Simulation summary

bond-breaking step that turns adsorbed CH3CCHC(CH3)O into adsorbed CH3CCHCCH3 plus oxygen adatom on Al/Ir-terminated IrAl(110); RPBE//rev-vdW-DF2 (remark: not checked against measurements); energy of reaction with all species adsorbed separately: -0.50 eV
CH4 adsorbed on fluorinated monoclinic HfO2(-111), with 18.3 F per nm², coverage 0.76 per nm², intact; r2SCAN+rVV10 (remark: the surface is metastable, as it has a lower form); sum of the net atomic Bader charges over the adsorbate: 0.02 e; ΔE_vac on adsorption: -0.11 eV
non-crystalline Al2O3 with 7.2 surface OH groups per square nanometer, reaction OH* + AcOH → OAc* + H2O (AcOH = acetic acid), lateral cell area 1.11 nm², under 10 Pa of gas; transition-state theory on r2SCAN+rVV10 (remark: this method missed its lab check on sticking probabilities; includes a surface proton's move; one patch of a glass that a learned potential made; other bonds change too; the slab has a lower form; with estimated vibrations); log10 of the net rate per site in s⁻¹ at 150 °C, ignoring competing reactions: 4.5; log10 of the net rate per site in s⁻¹ at 250 °C, ignoring competing reactions: 4.5; log10 of the net rate per site in s⁻¹ at 350 °C, ignoring competing reactions: 4.4; log10 of the net rate per site in s⁻¹ at 450 °C, ignoring competing reactions: 4.3
bare Rh(111) slab, O atom (bonded to S, and to Rh of the surface) of intact adsorbed SOCl2, adsorption density 1.01 nm⁻²; PBEsol ΔSCF on r2SCAN+rVV10 geometries (remark: at best metastable, as a reacted form is lower); binding energy Eb of the oxygen 1s level with respect to the Fermi energy after calibration to one experimental line: 531.05 eV
rhombohedral indium gallium zinc oxide (space group R3m), W_In center; HSE06; 0–0 transition energy for hole capture starting from charge state +2: 1.91 eV; relaxation energy for hole capture in charge state +2: 0.92 eV; mean phonon energy ħω for hole capture at q = +2: 73 meV; S (Huang–Rhys, lower bound) for h⁺ capture at q = +2: 12.5; classical nonradiative hole-trapping barrier (defect charge +2 before capture): 0.27 eV; photoluminescence peak energy for radiative recombination of a valence-band hole with the defect in charge state +2: 0.99 eV
MoCl5* → MoCl4* + Cl* on Mo(110) precovered with 10.7 O/nm², surface cell area 1.12 nm²; harmonic transition-state theory on r2SCAN+rVV10//rev-vdW-DF2 (remark: the same calculation in rev-vdW-DF2 missed its lab check on clean surfaces' barriers; the layer has a lower arrangement that the search missed; the layer rearranges into a higher form than its reference, and a lower one may exist; further bonds break past the saddle); decadic logarithm of the reactive sticking coefficient at 300 °C in the absence of blocking by the layer: 0.0
gas-phase dissociative electron attachment e⁻ + SiCl(NHMe) → SiCl⁻ + NHMe; B2GP-PLYP-D3(BJ)//ωB97X-D3(BJ) (remark: not checked against measurements); 0 K thermochemical threshold energy: 3.11 eV
amorphous TiO2 with 4.1 OH per nm², MoO2Cl2 adsorbed on a full inhibitor layer of aniline (bound by aniline + OH* → C6H6N* + H2O; 2.7 per nm²), less one molecule per cell,, 1.46 nm² cell; r2SCAN+rVV10 (remark: not checked against measurements; one patch of a glass that a learned potential made); E_ads of the molecule (negative = bound): -1.45 eV
amorphous indium gallium zinc oxide with an atomic ratio of In:Ga:Zn = 5:1:3, O atom (bonded to 2 In and 2 Zn; 3.07 Å from the defect) at an O vacancy (charge 0; the missing O was bonded to 3 In; nearest metals In at 2.0 Å, Zn at 2.2 Å, In at 2.4 Å, In at 2.5 Å and In at 2.9 Å); r2SCAN (remark: such values missed their lab check; a learned potential made the glass; the structure isn't a minimum in HSE06; it may ionize in a larger cell); C_Q (e²qQ/h) of ¹⁷O: 2.65 MHz; ηQ: 0.42
gas-phase dissociative ionization e⁻ + Ta(NtBu)Cl3 → Ta(NtBu)Cl2 + Cl⁺ + 2 e⁻; r2SCAN-D4//ωB97X-D3(BJ) (remark: not checked against measurements); 0 K thermochemical threshold energy: 17.99 eV
Hf2Si2O5N2 with an amorphous structure, reaction Hf-N + H2O → Hf-OH + H-N of one molecule with one Hf-N bond, at one 2.08 Å bond picked for a low transition state and for a low product, with the attacked Hf bonded to 3 N and 2 O, and the leaving N to 1 Si and 2 Hf at angles of 97° and 117° to the bond, at the transition state; r2SCAN+rVV10 (remark: a learned potential made the glass; other bonds change too; the attacked bond doesn't fully break); net charge on the attacked Hf by Bader partitioning: 2.46 e; leaving N Bader charge: -1.94 e; AIM charge on the oxygen atom from the reactant molecule: -1.32 e; Bader charge q(H) of the transferred atom: 0.54 e
AsGaIn≡As• centre near the interface of Al2O3 on As-terminated In0.5Ga0.5As(001), 1.4 Å into the In0.5Ga0.5As from interface 2, the lower As-terminated (001) face of In0.5Ga0.5As against Al2O3, total charge 0, reaction: As-H → bare As + H on a nearby anion; HSE06 (remark: one path at one site in one model; not checked against measurements); forward barrier height: 0.63 eV; reverse activation energy: 0.17 eV; ΔE_rxn: 0.47 eV
gas-phase reaction H2O + SiH(NH2)3 → H2 + Si(OH)(NH2)3, second reactant: a molecular model of a hydride on nitride; surface modeled: silicon nitride; transition-state theory with Eckart tunneling on ωB97M-V//ωB97X-D3(BJ) (remark: not checked against measurements); log10(k∞/k_coll) at 100 °C: -21.4; log10(k∞/k_coll) at 200 °C: -18.0; log10(k∞/k_coll) at 300 °C: -15.7; log10(k∞/k_coll) at 400 °C: -14.1
decomposition of surface-bound BH2OC(CH3)(CHC(CH3)(O)) to adsorbed acetylacetonate and adsorbed BH2 on ruthenium (0001), acac: acetylacetonate; harmonic transition-state theory on RPBE//rev-vdW-DF2; log10(kf/s⁻¹) at 200 °C: 2.7; log10(kf/s⁻¹) at 300 °C: 4.6; log10(kf/s⁻¹) at 400 °C: 5.9; log10 kb (s⁻¹ per site, unit coverages) at 300 °C: 7.7; log10 of the reactive uptake coefficient per gas-surface collision at T = 300 °C: -9.5
splitting of surface-bound AlH(acac) into AlH* and acac* at Ni(111), acac: acetylacetonate; harmonic transition-state theory on rev-vdW-DF2 (remark: this method missed its lab check on barriers; only an estimate, as no saddle converged; further bonds break past the saddle); log10(kf/s⁻¹) at 200 °C: -9.8; log10(kf/s⁻¹) at 300 °C: -6.0; log10(kf/s⁻¹) at 400 °C: -3.4; log10 kb (s⁻¹ per site, unit coverages) at 300 °C: 7.0
the gas-phase reaction Hf(CH3O)3Cp + cyclo[OSiH2OSiH2OSiH2] → Hf(OSiH2OSiH2OSiH2OCH3)(CH3O)2Cp, second reactant: a molecular model of a siloxane ring of three Si; surface modeled: silica; transition-state theory with Eckart tunneling on ωB97M-V//ωB97X-D3(BJ) (remark: not checked against measurements; overstated, as the saddle lies below the reactants); decadic logarithm of the reaction rate constant in cm³ per molecule per second at 100 °C in the high-pressure limit: -12.3; decadic logarithm of the reaction rate constant in cm³ per molecule per second at 200 °C in the high-pressure limit: -13.3; decadic logarithm of the reaction rate constant in cm³ per molecule per second at 300 °C in the high-pressure limit: -13.9; decadic logarithm of the reaction rate constant in cm³ per molecule per second at 400 °C in the high-pressure limit: -14.2
monoclinic HZO (space group Pc), (N_O–V_O) defect complex, polar orthorhombic, plane-by-plane Hf/Zr (001) stacking, charge q = +1, at the O position with 2 bonds to Hf (d = 2.04–2.13 Å) and 1 to Zr (d = 2.17 Å) and that with 2 bonds to Hf (d = 2.13–2.25 Å) and 2 to Zr (d = 2.13–2.26 Å); r2SCAN; Bader effective charge of an individual Hf atom at a distance of 1.9 Å from the defect center: 2.55 e; Bader effective charge of an individual Zr atom at a distance of 2.0 Å from the defect center: 2.58 e; Bader effective charge of an individual O atom at a distance of 2.5 Å from the defect center: -1.34 e; avg. Bader charge (2 O sites, 2.7 Å from defect center): -1.33 e; Bader effective charge of an individual Hf atom at a distance of 2.7 Å from the defect center: 2.63 e; Bader effective charge of an individual O atom at a distance of 2.8 Å from the defect center: -1.33 e
β-Si3N4 (space group P63/m), Pt on Si's site, net spin 1 μB at charge -3 and 0 μB at charge -4; DD-r2SCAN (remark: an unsure charge correction); offset ΔQ of the potential energy curve minima for charge states -3 and -4: 4.65 amu^½ Å; maximum displacement of any atom between the q = -3 and q = -4 geometries: 0.30 angstrom
rhombohedral LaAlO3 (space group R-3c), Cu migration by the interstitial mechanism, path: the lowest for long-range travel, charge +2; PBEsol (remark: rough, as the host's stress is far from linear; the supercell may bias an open shell's anisotropy; depends on the cell's size; not checked against measurements); lowest principal value of the migration dipole tensor, P_saddle − ⟨P_ground⟩ with the ground state averaged over its orientations (positive when it dilates the lattice): -9.8 eV; intermediate principal value of the saddle-point elastic dipole tensor relative to the orientation-averaged ground state (positive = expansive): -6.3 eV; max. principal value of the migration dipole tensor, transition state minus orientational average of the ground state (> 0 for expansion): 29.8 eV
surface decomposition of CH3C(CH2)NCCH3* to CH3C(CH)NCCH3* + H* on the Si termination of CoSi2(111); rev-vdW-DF2; C-H bond length in the transition state (breaking bond): 1.67 angstrom; imaginary frequency of the transition state (magnitude, rigid slab): 619 cm^-1; q_ads(TS), net Bader charge: -1.94 e; ZPE(TS) − ZPE(reactant state): -0.15 eV
wurtzite Al0.75Sc0.25N with 2.08% Mg and 2.08% Si on the cation sublattice, cell and ions relaxed to zero stress, one Al34Sc12SiMgN48 SQS cell, single ferroelectric domain; PBEsol (remark: the same calculation in r2SCAN+rVV10 missed its lab check); piezoelectric strain coefficient d33: 17.2 pm/V; piezoelectric strain coefficient d31: -6.4 pm/V; piezoelectric strain coefficient d15: -3.1 pm/V; effective thin-film piezoelectric constant d33,f, clamped in plane, along c: 10.05 pm/V
the gas-phase reaction CH3CHCHC(CH3)O → CH3C(O)CHCHCH2 + H; a collision-limit estimate on r2SCAN-D4//PBE0-D3(BJ) with Lindemann falloff (remark: not checked against measurements); log10 of an upper bound on the rate constant in s⁻¹ at 300 °C, in 100 Pa of N2: -13.3
Y-substituted polar orthorhombic Hf0.5Zr0.5O2 with Y on 12.5% of cation sites and 3.12% of the O sites vacant to compensate it, (001) film, +2% biaxial strain, one Hf14Zr14Y4O62 SQS; PBEsol (remark: not checked against measurements); a-axis length: 5.350 angstrom; lattice parameter b: 5.174 angstrom; c: 5.056 angstrom
clean silicon (001) 2×1 surface under an equibiaxial in-plane strain of −3.0%, reaction SiH2Cl2(g) → SiHCl2* + H* (dissociative adsorption) at the two atoms of one dimer (bare Si and bare Si), 2.22 nm² surface cell; transition-state theory on r2SCAN+rVV10 (remark: this method missed its lab check on barriers); log10 of the reaction rate per free site in s⁻¹ from the gas at 1 Torr and 400 °C: 2.3; log10 of the reaction rate per free site in s⁻¹ from the gas at 1 Torr and 600 °C: 2.1; log10 of the reaction rate per free site in s⁻¹ from the gas at 1 Torr and 800 °C: 2.0; log10 of the reaction rate per free site in s⁻¹ from the gas at 1 Torr and 1000 °C: 2.0; log10 k (s⁻¹) for barrier crossing from the adsorbed state, 400 °C: 10.0; log10 k (s⁻¹) for barrier crossing from the adsorbed state, 600 °C: 10.4